According to r²SCAN+rVV10, (Ga, W) co-doped anatase TiO2 (2 Ga_Ti + 1 W_Ti in 16 f.u.) (lowest-energy configuration in the search, zero-stress geometry, symmetry P-4m2) (remark: not checked against measurements) has a shortest lattice parameter of 3.773 angstrom, a median of the lattice constants a, b and c of 3.773 angstrom, a longest cell parameter of 9.594 angstrom, a volume per formula unit of 34.14 Å^3 and a largest deviation of an atom from its ideal position of 0.09 angstrom.
At the r²SCAN molecular dynamics level, the recoil ejection of F from the surface of initially bare amorphous InGaZnO4, then with 3.4 HF per nm² added (PKA: F with 1 F–In bond to the surface, depth from topmost atom: 0.90 Å, E_PKA = 6.529 eV, direction: outward normal, cell: 1.16 nm², temperature: 0 K, one trajectory) (remark: the fragment may still share charge with the slab where its flight was stopped; a learned potential made the glass) shows a force on fluorine directed back towards the surface at 6.73 fs of 2.04 eV/Å, a force on fluorine directed back towards the surface at 14.03 fs of 2.32 eV/Å, a force on fluorine directed back towards the surface at 20.78 fs of 1.98 eV/Å, a force on fluorine directed back towards the surface at 29.66 fs of 1.49 eV/Å, a force on fluorine directed back towards the surface at 40.16 fs of 0.91 eV/Å and a force on fluorine directed back towards the surface at 50.66 fs of 0.59 eV/Å.
At the PBEsol ΔSCF on r²SCAN+rVV10 geometries level, a Hf atom (bonded to 4 Cl, and to C of the surface) of intact adsorbed HfCl4 on 4H-SiC (11-20), clean (surface coverage 0.93 nm⁻²) (remark: not checked against measurements; less sure, as electrons probably drifted into a level that the hole pulls down; less sure for a transition metal in a compound) shows an EB(Hf 4f7/2) − EB(Hf 4f7/2 of Hf bonded to 4 Cl in gas-phase HfCl4) of -1.69 eV.
At the hybrid DFT (HSE06) level, an Al vacancy near the interface of Si3N4 on the polar faces of Al0.25Ga0.75N (3.2 Å into the Al0.25Ga0.75N from interface 1, the metal face, (0001), of Al0.25Ga0.75N against Si3N4, at a site bonded to 4 N) (remark: one site in one model; a nearby site is lower; a lower state of another sort isn't counted; the defect moves or rebonds away from this site; this method missed its lab check) shows an effective U for charge state -2 of 0.44 eV.
According to HSE06 + transition-state theory with a kT/h prefactor, an O vacancy near the interface of amorphous SiO2 on amorphous InGaZnO4 (model 2) (0.5 Å into the amorphous InGaZnO4 from interface 2, total charge 0, reaction: the O vacancy + H2 → 2 H on its cations) (remark: one path at one site in one model; not checked against measurements) has a decadic logarithm of the forward rate constant in 1/s, corrected for zero-point energy, at 125 °C of -2.0, a decadic logarithm of the forward rate constant in 1/s, corrected for zero-point energy, at 400 °C of 4.3, a log10 of the ZPE-corrected reverse rate constant in s⁻¹ at 125 °C of -13.5 and a log10 of the ZPE-corrected reverse rate constant in s⁻¹ at 400 °C of -2.5.
At the PBEsol ΔSCF on r²SCAN+rVV10 geometries level, a C atom (in C6H14NSi; bonded to 2 H and C, and to Si of the surface; C-C 1.54 Å, C-surface Si 1.89 Å) of reacted SiH3(NiPr2) (split into C6H14NSi (on N and Si), H (on Si) and 2 × H (on N)) on bare (0001)-oriented β-Si3N4 surface (surface coverage 0.67 nm⁻²) (remark: its lab check passed, but had no case like this; the surface is metastable, as it has a lower form; other products may be lower) shows a BE(C 1s) relative to E_vac of the surface prior to adsorption (single-line experimental calibration) of 289.44 eV.
According to r²SCAN ΔSCF on r²SCAN+rVV10 geometries, an N atom (bonded to C and W, and to Ru of the surface) of intact adsorbed W(NtBu)2(NMe2)2 on bare Ru(0001) (coverage 0.63 per nm²) (remark: not checked against measurements; partly dissociated, with a bond stretched by over 18%; at best metastable, as a reacted form is lower) has a core-level N 1s binding-energy shift (relative to N bonded to C and W in gaseous W(NtBu)2(NMe2)2, after adding the adsorbate-free surface's work function) of 0.04 eV, an initial-state part of the N 1s shift (relative to N bonded to C and W in gaseous W(NtBu)2(NMe2)2, after adding the adsorbate-free surface's work function) of 2.38 eV and a final-state (screening) part of the N 1s shift (relative to N bonded to C and W in gaseous W(NtBu)2(NMe2)2, after adding the adsorbate-free surface's work function) of -2.34 eV.
At the rev-vdW-DF2//r²SCAN+rVV10 level, the reaction HBr(g) → Br(surface) + 1/2 H2(g) on iridium (100) surface, bare before adsorption, with 3.4 × 10¹⁴ Br atoms/cm² adsorbed (1.18 nm^2 surface supercell) (remark: r2SCAN+rVV10 missed its lab check) shows a mean reaction energy between zero coverage and this coverage of -1.56 eV.
According to r²SCAN+rVV10, a vacant O site near the amorphous Al2O3/monolayer WSe2 interface (within non-crystalline Al2O3, 1.7 Å from interface no. 1) (remark: one site in one model; shallow levels aren't counted) has a charge state of lowest formation energy for EF from Ev to Ec of monolayer WSe2 of 0.00 e.
At the PBEsol ΔSCF on HSE06 geometries level, a Hf atom (bonded to 6 O at 2.04 to 2.17 Å; 2.1 Å from the defect's centre; 1.6 Å into the monoclinic HfO2 from the interface) at an O vacancy (charge +2; 0.7 Å into the monoclinic HfO2 from the interface) in a stack of monoclinic-phase (001) HfO2 on top of a-SiO2 (remark: atoms' shifts narrowly missed their lab check; one small model of the interface; the frozen core made Hf's shifts 21% too large in test molecules) shows a Hf 4f core-level shift relative to the same atom in the defect-free structure of 1.10 eV, a Hf 4f core-level shift in the initial-state approximation, with respect to the same atom in the absence of the defect of 1.14 eV and a final-state contribution to the Hf 4f core-level shift relative to the same atom without the defect of -0.04 eV.
According to rev-vdW-DF2, an ordered monolayer of the alcohol C10H5F17O (R-OH → RO* + H*, R = 1H,1H,2H,2H-perfluorodecyl, H* on a surface anion) on clean hexagonal La2O3(0001) (coverage 2.49 molecules nm⁻², 1 per surface cell) (remark: includes a rearrangement of the surface) has a gauche defect count of the molecular tails of 1 per cell, an average number of bonds between adsorbate and surface, Nb of 5 per molecule, a mean bond length between adsorbate O and surface La of 2.76 angstrom and a mean bond length between adsorbate F and surface La of 3.09 angstrom.
At the RPBE ΔSCF on r²SCAN+rVV10 geometries level, a W atom (bonded to 5 Cl, and to 3 Rh of the surface) of intact adsorbed WCl5 on pristine Rh(111) (surface coverage 1.01 nm⁻²) (remark: not checked against measurements; includes a rearrangement of the slab; may be in another magnetic state; at best metastable, as a reacted form is lower; less sure for a transition metal in a compound) shows a XPS chemical shift of W 4f7/2 vs. W bonded to 6 F in WF6(g) (adsorbate-free surface work function added) of -7.99 eV.
At the ωB97X-D3(BJ) level, gaseous MoCl5(OSiMe3)⁻ (doublet, anion of: pentachloro(trimethylsiloxo)molybdenum) shows a ∠(Cl–Mo–O)_max of 172 degrees.
At the r²SCAN ΔSCF level, the Ag_Ti defect in rutile TiO2 in P42/mnm (charge +1, atom: O with 2 Ti at 1.95 to 2.01 Å and 1 Ag at 2.00 Å, 2.0 Å from the defect) (remark: such values missed their lab check; metastable, as the same atoms form a lower defect; less sure, as charge may have moved towards the hole) shows a ΔBE(O 1s) vs. defect-free bulk of 0.04 eV and a final-state relaxation contribution to the O 1s BE shift from the perfect-lattice value of -0.59 eV.
At the HSE06 ΔSCF on r²SCAN geometries level, an O atom (neighbours Ga at 1.84 Å (which has 4 O), Zn at 1.93 Å (4 O), Zn at 1.96 Å (4 O)) in non-crystalline In–Ga–Zn oxide with [In]:[Ga]:[Zn] = 1:2:1 (quenched sample no. 8, free of defects) (remark: not checked against measurements; a learned potential made the glass) shows an O 1s chemical shift in binding energy, referenced to the average of all O sites in the defect-free film of 0.04 eV.
According to DFT (r2SCAN), the Pt_Ga defect in ordered Ga0.25Al0.75P in P-43m (alloy with ordered site occupancies) has a distance between Pt and its nearest neighbor P in the +2 charge state of 2.33 angstrom, an off-center displacement of Pt (charge state +2) of 0.05 angstrom, a distance between Pt and its nearest neighbor P in the -2 charge state of 2.36 angstrom and an off-center displacement of Pt (charge state -2) of 0.01 angstrom.
At the RPBE//r²SCAN+rVV10 level, the reaction Ga(OCH3)* + F* + CH3OH(g) → Ga(OCH3)2* + HF(g) at a top Ga atom (originally bonded to 3 N and 3 F) on GaN(0001), with three F for every four top Ga atoms (1.40 nm² cell) (remark: not checked against measurements; the polar slab has an unscreened field) shows a ΔE_uptake of the ligand of 0.13 eV.
At the RPBE//rev-vdW-DF2 level, the reaction Ni(dmap)2* → Ni(CH3N(CH3)CH2C(CH3)O)(dmap)* + H* on Al/Ni-terminated NiAl(110) precovered with 4.9 Al(CH3) per nm² (1.64 nm² cell, dmap: 1-dimethylamino-2-propoxide) (remark: the layer rearranges into a higher form than its reference, and a lower one may exist; an adsorbed state may be short-lived; the barrier may be too high, as the path starts above the reactants' lowest state; the reactant is unbound in this method, so this means little; the top lies below the separated reactants or products) shows an energy barrier for the surface reaction from the adsorbed initial state of 0.94 eV.
At the HISS + transition-state theory with a kT/h prefactor level, an intact Al–O bond close to the Al2SiO5/GaN(0001) interface (1.4 Å into the amorphous Al2SiO5 from interface 1, the Ga face, (0001), of GaN against Al2SiO5, total charge 0, reaction: Al-O + H2 → Al-H + H-O) (remark: one path at one site in one model; the bonds that change differ from those named; not checked against measurements) shows a decadic logarithm of the forward rate constant in 1/s, corrected for zero-point energy, at 125 °C of -21.0, a decadic logarithm of the forward rate constant in 1/s, corrected for zero-point energy, at 400 °C of -6.9, a log10 of the ZPE-corrected reverse rate constant in s⁻¹ at 125 °C of 5.8 and a log10 of the ZPE-corrected reverse rate constant in s⁻¹ at 400 °C of 8.9.
At the r²SCAN+rVV10 level, the reaction O-H* + Ta(NMe2)5 → O-Ta(NMe2)4* + HNMe2 (first ligand exchange) on hydroxylated monoclinic HfO2(001) with 7.6 bridging OH/nm² (periodic surface cell, 1.06 nm²) (remark: this method missed its lab check on barriers; the path ends above the lowest product, and the step's own rise may be far lower) shows an Ea,overall incl. desorption (largest energy increase from any state to a later one) of 0.23 eV.
According to r²SCAN+rVV10//rev-vdW-DF2, the CH3Cl* → CH3* + Cl* step on the (101) face of Al/Cu-terminated θ-CuAl2 (remark: the same calculation in rev-vdW-DF2 missed its lab check) has an energy barrier for the surface reaction from the adsorbed initial state of 0.54 eV and a transition-state energy referenced to the vapor-phase reactant of 0.24 eV.
At the DD-RSH-CAM level, the Ba_Al defect in luzonite Ga0.75Al0.25As in P-43m (alloy with ordered site occupancies) (remark: this method missed its lab check on levels) shows a zero-phonon energy for electron capture at a centre of charge 0 of 1.14 eV, a structural relaxation energy after a defect of charge 0 captures an electron of 0.35 eV, a mean phonon energy Eph for capture of an electron by the 0 charge state of 13 meV, a lower bound on the Huang–Rhys factor S for electron capture in charge state 0 of 26.0, a classical electron capture barrier for charge state 0 of 0.46 eV and a peak photon energy emitted if electron capture by the 0 charge state is radiative of 0.80 eV.
According to DD-PBE0 on HSE06 geometries, Mo on In's site next to interstitial F in bixbyite In2O3 in Ia-3 (charge 0, spin 1, on the In site with 6 O at a mean 2.19 Å, about C1 symmetry, nucleus: In with 6 O at 2.13 to 2.25 Å, 3.34 Å from the atom with the most spin) (remark: rough, as it's sensitive to the k-mesh; the isotropic part lacks core polarization) has an indium-115 isotropic HFC constant of 129 MHz and a ¹¹⁵In anisotropic HF coupling A_aniso (A∥ = A_iso + 2A_aniso) of 2.49 MHz.
At the DFT (r2SCAN) level, Hf interstitial at the 90° Shockley partial dislocation in Si in Fd-3m (Burgers vector 1/6⟨112⟩, line along ⟨110⟩, glide plane (111), core structure: glide set, with the double-period reconstruction, one defect per 15.4 Å of line) (remark: this method missed its lab check; an electronic state is unsure) shows a defect–dislocation binding energy for q = +1, positive for attraction of 0.94 eV, a defect–dislocation binding energy for q = +2, positive for attraction of 0.96 eV and a defect–dislocation binding energy for q = 0, positive for attraction of 1.19 eV.
According to DD-RSH-CAM + a hydrogenic model with r²SCAN's band mass, Li on Sn's site in alpha-SnO in P4/nmm (remark: an unsure finite-size correction; the host's gap may be too wide; this method missed its lab check) has an Ec − ε(0/-) of 0.45 eV.
At the r²SCAN ΔSCF level, a Zn atom (neighbours O at 1.88, 2.00 and 2.08 Å; H at 1.62 Å; nearest metal In at 2.82 Å; 1.62 Å from the defect) at interstitial H (charge -1; as H on metal; nearest metals Zn at 1.6 Å, In at 1.9 Å, Zn at 2.4 Å, Zn at 2.5 Å and Ga at 2.9 Å) in non-crystalline In–Ga–Zn oxide with [In]:[Ga]:[Zn] = 2:1:3 (remark: not checked against measurements; a learned potential made the glass; usually not the lowest form at this charge; without the cell's charged background, about 0.2 eV higher per unit of positive charge) shows a Zn 2p chemical shift in binding energy, referenced to the average of all Zn sites in the defect-free film of 0.39 eV.
At the ωB97X-D3(BJ) level, gaseous TaO(OH)(OtBu)2⁻ (doublet, in loosely held pieces, anion of: bis(tert-butoxo)(hydroxo)oxotantalum) (remark: the ion is at best metastable) shows a smallest Ta–O separation of 1.774 angstrom.
At the r²SCAN ΔSCF level, the Nb_W-O_Se associate in 2H-WSe2 (2H polytype, at the measured lattice, charge -1, atom: Nb with 1 O at 2.11 Å and 5 Se at 2.56 to 2.58 Å, part of the defect) (remark: such values missed their lab check, which had only other elements) shows a Nb 3d XPS chemical shift vs. Nb on the W site (q = -1) of 0.27 eV, an initial-state contribution to the Nb 3d core-level shift relative to substitutional Nb on the W site in charge state -1 of 0.26 eV and a final-state contribution to the Nb 3d core-level shift relative to Nb on the W site in charge state -1 of 0.01 eV.
At the rev-vdW-DF2 level, a bilayer of boron phosphide on MoSSe (Se-Mo-S from the bottom) sliding from AbA Bc to AbA Ca stacking (sites lettered from the bottom, anions in capitals, strained to a common lattice) (remark: not checked against measurements; sensitive to the choice of valence shells) shows an interlayer binding energy (in AbA Bc stacking) of 22.70 meV/Å².
At the DFT (r2SCAN) level, the N_i defect in corundum (Al2O3) (total magnetic moment 2 μB for q = +1 and 1 μB for q = 0) (remark: the same atoms are lower as another defect; such values missed their lab check) shows an emission FWHM at 0 K for electron capture in charge state +1 of 0.56 eV.
At the r²SCAN on r²SCAN+rVV10 geometries level, the reaction Al-O + HF → Al-F + H-O of one molecule with one Al-O bond in amorphous MgAl2O4 (at one 1.84 Å bond picked for a low transition state, with the attacked Al bonded to 5 O, and the leaving O to 2 Al and 1 Mg at angles of 94° and 141° to the bond) (remark: not checked against measurements; a learned potential made the glass; the search is unsure in glasses with a metal) shows a pre-reactive complex energy relative to the separated reactants (free molecule and empty glass) of -0.37 eV.
At the HSEsol level, the Hf_Al-Sr_La associate in rhombohedral LaAlO3 in R-3c (minimum-energy configuration at every charge state) (remark: rough, as the host's stress is far from linear; one charge would lose its carrier to a band; not checked against measurements) shows a rate of change with pressure of ET − EV for the (+2/+1) level of -6 meV/GPa and a ∂(E_CBM − ε(+2/+1))/∂P of -5 meV/GPa.